Computed values

Within PBE, the (11-20) surface plane of IrPd2NiSi2 (space group P3m1) (7.9 Å thick layer) is found to have an electron work function of 4.85 eV.
Within PBE, the (010) surface of W2MoGeSi5 (space group Cm) (9.1 Å film) is found to have an electron work function of 4.48 eV.
Within HSE06@PBE, the (11-20) surface plane of ordered Ge0.5Sn0.5S0.5Te0.5 (space group R3m) (8.3 Å thick layer) is found to have an electron affinity (EA) of 3.74 eV.
Within revPBE, a Li atom occupying a Zn lattice site in ordered NaZnAs0.5Sb0.5 (space group P4mm) (with 25% lithium) is found to have a density of states N(E) averaged over approximately EF ± 0.4 eV of 0.154 states/eV per atom.
Within PBEsol, GaAlNAs (space group P3m1) is found to have a density of states N(E) averaged over approximately EF ± 0.4 eV of 0.087 states/eV per atom.
A neutral H interstitial in LiGaSiO4 (space group C2/m) (28-atom cell, from the pure elements) was studied in WC (remark: doubtful: it includes the strain energy of another functional's geometry), where its defect formation energy equals 2.35 eV.
A neutral Hf monovacancy in HfN (space group I4/mmm) ((001)-oriented, in-plane biaxial strain of +0.75%, supercell size 32 atoms) was studied in r2SCAN, where its density of states N(E) averaged over approximately EF ± 0.4 eV equals 0.282 states/eV per atom.
Within PBE, Y3NbO7 (space group Cmcm) is found to have a hole effective mass (harmonic mean over directions) of 1.768 m_0.
Within PBE, the (110) surface of chalcopyrite MgSiN2 (space group I-42d) (6.5 Å film) is found to have an ionization potential of 5.21 eV.
Hf5N5O2 (space group C2/m) was studied in r2SCAN, where its average distance from O to its 4 nearest neighbors equals 2.166 Å.
A neutral Cu interstitial in zinc-blende AlP (space group F-43m) (54-atom cell, P-rich) was studied in PET-OMat-S (machine-learned potential), where its defect formation energy equals 1.08 eV.
Within PBE, PtNiSi (space group I-4m2) is found to have a lattice parameter a of 3.939 Å, a unit-cell parameter c of 5.493 Å, a crystal density of 10.98 g/cc, an average nearest-neighbor distance of 2.401 Å and a minimum nearest-neighbour distance of 2.401 Å.
Within PBE, the (010) surface plane of GeSi2N4 (space group P21/m) (7.4 Å thick layer) is found to have an electron affinity (EA) of 4.71 eV.
ordered GaSb0.25P0.75 (space group P-43m) was studied in GFN1-xTB (tight binding), where its highest Γ-point phonon frequency of the simulation cell equals 294.4 cm-1.
Within PBE, ordered Sn0.5Si1.5GeC (space group P3m1) is found to have a compression modulus of 92 GPa.
Within LDA, the (110) surface plane of Heusler MnNi2Sb (8.3 Å thick layer) is found to have a density of states N(E) averaged over approximately EF ± 0.2 eV of 0.617 states/eV per atom, a spin polarisation near the Fermi level of -6.95 % and a maximum spin magnetic moment on a single atom of 3.632 Bohr magnetons.
Within r2SCAN+rVV10, SrPd5 (space group P6/mmm) is found to have a density of states N(E) averaged over approximately EF ± 0.4 eV of 0.817 states/eV per atom.
Within r2SCAN, Zn3Sb2P4 (space group P-43m) is found to have a compression modulus of 59 GPa.
Sc6YGaN8 (space group P-1) was studied in r2SCAN, where its crystal density equals 4.803 g/cc, its average nearest-neighbor distance equals 2.230 Å, its lattice parameter a equals 5.561 Å, its b equals 6.410 Å, its unit-cell parameter c equals 6.414 Å and its average distance from Y to its 6 nearest neighbors equals 2.326 Å.
Within PBE, a neutral K monovacancy in ordered K0.5Na0.5MgAs (space group P4mm) (vs. pure elements, 24 atoms/cell) (remark: doubtful: it includes the strain energy of another functional's geometry) is found to have a defect formation energy of 1.81 eV.
An In atom occupying a Ge lattice site (next to 3 S and 3 Se) in Ge3SSeTe (space group P3m1) (1/12 substitution) was studied in PBEsol, where its ΔE_sub equals -0.13 eV.
Within HSE06@PBE, a two-dimensional crystal of ordered W0.5Mo0.5STe (space group Cm) (3-layer stack) is found to have a theoretical energy gap of 1.48 eV.
A (101)-oriented slab of GeO2 (~7 Å thick, outermost O replaced by Se) was studied in PBEsol, where its ionization potential equals 5.29 eV.
Within PBEsol, PbSnSeTe (space group R3m) is found to have a lattice parameter a of 4.381 Å, a unit-cell parameter c of 21.45 Å, a crystal density of 7.443 g/cc, an average nearest-neighbor distance of 3.046 Å and a minimum nearest-neighbour distance of 2.983 Å.
The (010) surface of LaNiC2 (space group Amm2) (9.1 Å film) was studied in PBE, where its surface energy γ equals 1.52 J/m².
Within PBEsol, the (010) surface of AgGaSSe (space group Cc) (12.3 Å film) is found to have an electron affinity (EA) of 4.42 eV.
The (10-11) surface plane of Li2ZrN2 (space group P-3m1) (10.0 Å thick layer) was studied in HSE06@PBE, where its ionization potential equals 4.24 eV.
The (10-10) surface of H4NF (space group P63mc) (3.8 Å film) was studied in PW91, where its theoretical direct band gap equals 5.627 eV.
The (110) surface plane of ordered Sc0.5Al0.5N (space group P4/mmm) (19.3 Å thick layer) was studied in HSE06, where its ionization potential equals 4.24 eV.
A Cd atom occupying a Zn lattice site (site 2 of 2) in ordered Mg0.25Zn0.75Te (space group Pmm2) (1/12 substitution) was studied in PBE (remark: doubtful: it includes the strain energy of another functional's geometry), where its ΔE_sub equals 0.07 eV.
A two-dimensional crystal of NbSSe (space group P63mc) (2-layer stack) was studied in PBE+rVV10L, where its DOS(EF) equals 0.980 states/eV per atom.
The (010) surface plane of SnGe2SeTe2 (space group Cm) (8.5 Å thick layer) was studied in HSE06@PBE, where its theoretical energy gap equals 1.20 eV.